| Compound | Space group | Case | Theory | Result |
|---|---|---|---|---|
| monoclinic VLaO4 | P21/c, monoclinic | Hf_V defect, 1 in 4 | DD-r2SCANH | calculated energy gap between occupied and unoccupied states 3.506 eV; net magnetic moment of the simulation cell (spin only) 1 μ_B; largest single-site spin moment (m_max) 0.811 μ_B |
| scheelite-type CaMoO4 | I41/a | Fe substituting for Ca, 1 in 4 | TM | calculated energy gap between occupied and unoccupied states 0.619 eV |
| ZnSe | - | C_Se defect, 6.25% C | DD-r2SCANH | calculated energy gap between occupied and unoccupied states 0.000 eV |
| monoclinic TaTe4 | C2/c, monoclinic | Sc_Ta defect, 1 in 6 | HSE06 | calculated energy gap between occupied and unoccupied states 0.000 eV |
| rhombohedral SnPbSe2 | R-3m, rhombohedral | Br_Se defect (next to 6 Pb), 1 in 16 | HSE06 | calculated energy gap between occupied and unoccupied states 0.000 eV |
| cubic Cu2O | Pn-3m, cubic | Ge_Cu defect, 12.5% Ge | PBEsol | calculated energy gap between occupied and unoccupied states 0.000 eV |
| MgB2C2 | Pnnm | neutral B vacancy, 60-atom cell | PBEsol | calculated energy gap between occupied and unoccupied states 0.000 eV |
| LaGaGe | P3m1 | neutral Ge vacancy, 24-atom cell | vdW-DF3-opt2 | calculated energy gap between occupied and unoccupied states 0.000 eV |
| monoclinic Sn5Ge8Si | Cm, monoclinic | - | vdW-DF3-opt2 | calculated energy gap between occupied and unoccupied states 0.000 eV |
| rhombohedral AgLaSeTe | R-3m, rhombohedral | Bi_Se defect, 1 in 8 | Hartree-Fock | calculated energy gap between occupied and unoccupied states 5.883 eV |
| rh-In2O3 | - | As_O defect, 1 in 24 | HSE06 | calculated energy gap between occupied and unoccupied states 1.120 eV; net magnetic moment of the simulation cell (spin only) 1 μ_B; largest single-site spin moment (m_max) 0.395 μ_B |
| monoclinic ZnHg2STe2 | Cm, monoclinic | Se_Te defect (site 2 of 4), 1 in 12 | HSE06 | calculated energy gap between occupied and unoccupied states 0.150 eV |
| tetragonal Ag2Ba2SeTeF2 | P4mm, tetragonal | neutral Ag_Se defect, 32-atom cell | HSE06 | calculated energy gap between occupied and unoccupied states 0.000 eV; largest single-site spin moment (m_max) 0.061 μ_B |
| triclinic Pt7SbS8 | P1, triclinic | far pair | N12 | calculated energy gap between occupied and unoccupied states 0.000 eV |
| orthorhombic NaHCN2 | Pbcm, orthorhombic | neutral N_C defect, 40-atom cell | BLYP | calculated energy gap between occupied and unoccupied states 1.001 eV |
| 2H-WTe2 | P63/mmc, hexagonal | Se_W defect, 5.56% Se | HSE06 | calculated energy gap between occupied and unoccupied states 0.000 eV |